DFT results

When a substitutional S atom in cubic diamond (C) (charge -1, spin 1/2, about C2v symmetry, nucleus: S with 4 C at 1.71 to 1.80 Å, part of the defect and with the most spin) is calculated with HSE06 hybrid DFT (remark: probably depends on the cell's size; the isotropic part lacks core polarization), the principal ³³S hyperfine value (smallest in size) is -4.78 MHz, the principal ³³S hyperfine value (middle in size) is -5.47 MHz and the principal ³³S hyperfine value (largest in size) is 71.4 MHz.
When a vacant Zn site paired with S on the O site in zinc oxide (ZnO) (charge -1, spin 1/2, about Cs symmetry, nucleus: S with 3 Zn at 2.30 to 2.31 Å, part of the defect and with the most spin) is calculated with HSE06 hybrid DFT (remark: this charge is never the stable one; the isotropic part lacks core polarization), the principal ³³S hyperfine value (smallest in size) is 35.2 MHz, the principal ³³S hyperfine value (middle in size) is 35.2 MHz and the principal ³³S hyperfine value (largest in size) is 203 MHz.